DFT results

Task: estimate the HSE06 result for V_As-mediated Se_As diffusion in gallium arsenide (path: the lowest for long-range travel, charge -2) (remark: a rival form or path lies close; the same calculation in r2SCAN missed its lab check).
Answer: pressure derivative of the migration barrier, dE_m/dP -11.1 Å³, dE_m/dε for in-plane biaxial strain, (001) plane (ε > 0 in tension, min. over orientations) -32 meV/%, highest slope of migration energy vs. tensile biaxial strain in the (001) plane among hop orientations 136 meV/%, min. dE_m/dε over orientations (uniaxial stress ∥ [110], tensile ε > 0) -99 meV/% and maximum strain derivative of the migration barrier over orientations, uniaxial stress along [110] (tensile strain positive) 160 meV/%